Mg7Zn2 [P-3m1, no. 164]; r2SCAN meta-GGA; width of hyperbolic range: 0.00 eV; mean interband ε2 from 800 to 2500 nm: 76